DFT results

At the LDA on r²SCAN+rVV10 geometries level, a substrate-free TiO2 film (tetragonal rutile, P42/mnm) with (001) orientation and 10 layers of cations (p(2×2), both faces with 2 O replaced by 2 Cl apiece, per 84 Å² cell) (remark: not checked against measurements; these methods wrongly put other TiO2 phases below rutile) shows an energy referenced to the bulk rutile-type (P42/mnm) phase and free HCl and H2O molecules at 0 K of 235.8 meV per cation. At the PBE0-D3(BJ)/SMD//B3LYP-D4 level, Si nitride Si-N scission by HF (Si(NH2)(OH)2-N(SiH3)2 cluster, aqueous phase) (1 M etchant, 3 more waters treated explicitly, associative channel) (remark: this method missed its lab check; in ωB97M-V/SMD it lies below a neighboring minimum, so is no barrier from that side) shows a Gibbs energy ΔG of transition state 3 (hydrogen transfer step) with respect to infinitely separated reactants at 25 °C of 35.8 kJ mol⁻¹. According to DFT (r2SCAN), an O atom (bonded to 3 In; 3.86 Å from the defect) at interstitial H (charge -1; as a hydroxyl; nearest metals In at 2.5 Å, In at 2.7 Å, In at 2.8 Å, In at 2.9 Å and In at 2.9 Å) in amorphous-phase In2O3 (remark: such values missed their lab check; a learned potential made the glass; it may ionize in a larger cell; metals trap two of the electrons, and in HSE06 such forms are almost never as stable as charge +1; includes a lasting rearrangement of the glass) has a ¹⁷O quadrupole coupling C_Q (eQV_zz/h) of 4.25 MHz and an asymmetry parameter of the nuclear quadrupole interaction of 0.89. At the PBEsol on rescaled r²SCAN geometries level, the O-S pair (interstitial O and S on Ru's site) in Ru (space group P63/mmc) (96-site supercell, 4.13 Å apart, sharing 1 host neighbour, O beside 4 Ru) (remark: not checked against measurements; the interaction reaches far, so further shells and periodic images may matter) shows an Eb (positive if bound) of 0.777 eV.